Computed values

Crystal & Symmetry & Case & Method & Result \\
\hline
PbTe2 & Pnnm & (100) surface, 9.2 Å film & rev-vdW-DF2 & electron work function 4.45 eV \\
ordered Ti$_{0.75}$Hf$_{0.25}$ & Cmcm & - & PET-OMat-S (machine-learned potential) & volume per atom 18.6 Å³/atom \\
Pd$_8$TaIn$_7$ & Fd$\bar{3}$m & dopants on mutually distant sites & r²SCAN & density of states within about 0.4 eV of the Fermi energy 0.473 states/eV per atom \\
Bi4SeS & P-3m1 & Te substituting for Se, 1 in 6 & GGA-PBEsol & substitution energy 0.33 eV \\